Computed values

* Bi8 Na19 O40 Sm13 (P1): HISS (remark: 4f levels left out) computed electronic band gap at the HISS level 1.75 eV, computed HISS minimum direct gap minus fundamental gap 0.02 eV